Simulation summary

At the r²SCAN level, NbRuPt2 [P4/mmm] shows an imaginary dielectric function ε2 (interband only) at 3 eV of 31 and an imaginary dielectric function ε2 (interband only) at 5 eV of 9.0.
According to r²SCAN, 193Ir Mössbauer spectroscopy of Ni2IrZn8 [Cmmm] has an isomer shift at Ir nuclei with respect to a metallic Ir absorber of -0.11 mm/s.
According to r2SCAN+rVV10, RbAgZnSe2 [Cmme] has an average Rb Bader charge of 0.83 e, an average Ag Bader charge of 0.19 e, an average Zn Bader charge of 0.79 e and an average Se Bader charge of -0.90 e.
At the r2SCAN+rVV10 level, C7H15B10CoS2 [P-1] shows a mean atomic volume of 10 Å3/atom.
According to r²SCAN, Y4Ir2Pd [R-3m] (remark: metallic, and in good metals electrons carry most of the heat) has a bulk/shear modulus ratio of 2.59, a longitudinal wave velocity of 4.18 km/s, a shear-wave speed cs of 2.11 km/s, a mean sound speed of 2.37 km/s, a Debye temperature θD of 248 K and a minimum lattice thermal conductivity of 0.58 W/(m·K).
According to r²SCAN, Y2RhAs2 [P6_3/mmc] has a formation energy per atom of -1.4 eV/atom.
According to r²SCAN, SrPdCu [P-6m2] has a number of 4d electrons per palladium atom in filled states of 9.7, a centroid of the occupied Pd 4d PDOS (EF = 0) of -2.73 eV, a number of 3d electrons per copper atom in filled states of 9.8 and a centroid of the occupied Cu 3d PDOS (EF = 0) of -2.59 eV.
According to r2SCAN+U, CsNpF4 [Pnma] has a calculated Eg of 2.8 eV.
At the r²SCAN level, gadolinium hexaboride [Pm-3m] shows a mean imaginary part of the interband dielectric function from 800 to 2500 nm of 15.
Experiment gives PbSe (NaCl type, Fm-3m) an electron mass of 0.048 m_e (density-of-states, single valley). According to r2SCAN+rVV10, lead selenide [I4/mmm] has an electron effective mass m* of 0.28 m_e.
According to r²SCAN, YPd2Ge2 [I4/mmm] has a shear modulus G of 39.9 GPa, a Young's modulus of 108 GPa, a Poisson's ratio of 0.35, a ρ_calc of 8.16 g/cm³, a bulk modulus (K) of 122 GPa and an A^U of 0.36.
At the r²SCAN level, YMg6Zn2 [P4/mmm] shows a shortest Zn–Zn bond length of 2.36 Å, a first-neighbor distance r(Mg–Zn) of 2.73 Å, a shortest Mg–Mg bond length of 3.06 Å and a first-neighbor distance r(Y–Zn) of 3.28 Å.
According to r²SCAN, Ca2MgAl [P4/mmm] has a zz component of the Ca electric-field-gradient tensor in its principal axis system of 0.01 ×10²¹ V/m², a zz component of the Mg electric-field-gradient tensor in its principal axis system of 0.32 ×10²¹ V/m², a Mg-site field-gradient asymmetry parameter of 0.00, an absolute value of eQV_zz/h at the magnesium nucleus of 1.52 MHz, a highest NQR transition frequency for Mg of 0.457 MHz and a zz component of the Al electric-field-gradient tensor in its principal axis system of -0.79 ×10²¹ V/m².
According to HSE, C24H24O2S6 [P-1] has a calculated Eg of 0.8 eV.
At the r²SCAN level, NbRu6Al5 [Cmmm] shows a colour parameter L* of 68, a CIE 1976 a* coordinate of -2, a b* value of -9 and a CIELAB chroma C* of 9.
At the r2SCAN+rVV10 level, LaAc2ThP4 [P2/m] shows a La 5d contribution to N(EF) in states per eV per La atom of 0.28, a La 4f contribution to N(EF) in states per eV per La atom of 0.040, an Ac 6d contribution to N(EF) in states per eV per Ac atom of 0.34, an Ac 5f contribution to N(EF) in states per eV per Ac atom of 0.050, a Th 6d contribution to N(EF) in states per eV per Th atom of 0.37 and a Th 5f contribution to N(EF) in states per eV per Th atom of 0.13.
At the r2SCAN+rVV10 level, Sc3In2Se6 [C2/m] shows a Sc 3d contribution to N(EF) in states per eV per Sc atom of 0.24, an In 5s contribution to N(EF) in states per eV per In atom of 0.61, an In 5p contribution to N(EF) in states per eV per In atom of 0.013 and a Se 4p contribution to N(EF) in states per eV per Se atom of 0.19.
According to r2SCAN+rVV10, C10H16ClNO [P2_1] has a splitting of the top two valence bands of 0.11 eV.
According to r²SCAN, La4Ag3Si [P4/mmm] has an unscreened Drude plasma frequency ħω_p of 3.15 eV, a minimum unscreened plasma energy over polarizations of 2.24 eV, a lowest plasmon energy ħω_pl of 11.24 eV, a solar absorptivity of the opaque material of 43 %, a fraction of daylight transmitted by a 10-nm-thick film of 29 % and a hyperbolic spectral bandwidth Δ(ħω) of 0.00 eV.
At the r2SCAN+rVV10 shifted to the HSE06 gap level, Tl2BaSnSe4 [I-42m] shows a n(0) of 2.84, an ε∞ of 8.08, a n(589 nm) of 3.34, a static electronic birefringence of 0.132, a refractive-index anisotropy at 589 nm of 0.363 and an optical absorption edge at 1 μm⁻¹ (direct transitions only) of 2.20 eV.
At the r²SCAN level, NaPuF4 [P4/mmm] shows a formation energy per atom of -3.8 eV/atom.
According to r2SCAN+rVV10, C15H18N2O3 [P-1] has an electron DOS mass mde of 7.8 m_e, an effective density of states in the conduction band at room temperature of 5.4e+20 cm⁻³, an energy of the next conduction band above the lowest one of 0.09 eV, a hole effective mass of 39 m_e, a valence-band density-of-states effective mass of 15 m_e and a valence band effective density of states Nv at room temperature of 1.5e+21 cm⁻³.
At the r2SCAN+rVV10 level, BAsO3 [P2_1/c] shows a valence-band density-of-states effective mass of 6.0 m_e, a valence band effective density of states Nv at room temperature of 3.7e+20 cm⁻³ and a splitting of the top two valence bands of 0.10 eV.
According to r²SCAN, La2MgPtO6 [R-3] has an elastic modulus c11 of 273 GPa, an elastic modulus c12 of 126 GPa, an elastic modulus c13 of 118 GPa, an elastic modulus c33 of 214 GPa, an elastic modulus c44 of 83.9 GPa and an elastic modulus c14 of -13.0 GPa.
According to r²SCAN, ordered Sr0.5Ca1.5Sn [Pmc2_1] has an elastic modulus c11 of 63.9 GPa, an elastic modulus c12 of 28.2 GPa, an elastic modulus c13 of 20.5 GPa, an elastic modulus c22 of 60.2 GPa, an elastic modulus c23 of 16.3 GPa and an elastic modulus c33 of 47.7 GPa.
According to r²SCAN, BaSc(AsO4)2 [C2/m] has a zz component of the Ba electric-field-gradient tensor in its principal axis system of -15.0 ×10²¹ V/m², a Ba-site field-gradient asymmetry parameter of 0.12, an absolute value of eQV_zz/h at the barium nucleus of 85.5 MHz, a highest NQR transition frequency for Ba of 42.9 MHz, a zz component of the Sc electric-field-gradient tensor in its principal axis system of -1.10 ×10²¹ V/m² and a Sc-site field-gradient asymmetry parameter of 0.17.
According to r²SCAN, Ca2Pt3Al [R-3m] has a mean atomic volume of 18 Å3/atom.
At the r2SCAN+U+rVV10 level, CeNiCl6 [P-31m] shows an occupied Cl 3p band centre relative to the VBM of -1.45 eV.
At the r²SCAN level, Ca2Pd2Cd [Immm] shows a colour parameter L* of 78, a CIE 1976 a* coordinate of -4, a b* value of 8 and a CIELAB chroma C* of 9.
At the r²SCAN level, Pd2CuAu3In3 [P-62m] shows a DOS at the Fermi level (SOC included) of 0.27 per eV per atom.
According to HSE, VCoGe [Pnma] has an electron effective mass m* of 1.30 m_e.
According to HSE, La3NpO6Cl3 [P63/m] has a calculated min. direct gap of 3.19 eV.